First-principles data

Q: What does r2SCAN, from the optical spectrum give for NaAs (P4/mmm, No. 123)?
A: The intraband plasma energy ħω_p is 8.20 eV.